compound	functional	result
Nb₂AlC (0001) (P6₃/mmc)/CrB (111) (Cmcm)	r2SCAN+rVV10	work of interfacial separation 5.30 J m-2; shortest nearest-neighbour distance across the interface 2.20 Å; interfacial contact potential -0.30 eV
BiVO₄ (010) (Pbcn)/BaMg₂P₂ (0001) (P3̄m1)	r2SCAN+rVV10	work of interfacial separation 1.09 J m-2; shortest nearest-neighbour distance across the interface 1.98 Å; interfacial dipole shift 0.87 eV
Fm-3m LiI(100) on F-43m ScAuSn(100)	r2SCAN+rVV10	work of interfacial separation 0.38 J m-2; shortest nearest-neighbour distance across the interface 2.76 Å; interfacial dipole shift -0.86 eV
OsP₂ (010) (Pnnm)/WSe₂ (0001) (P6₃/mmc)	r2SCAN+rVV10	work of interfacial separation 0.40 J m-2; shortest nearest-neighbour distance across the interface 3.28 Å; interfacial dipole shift 0.21 eV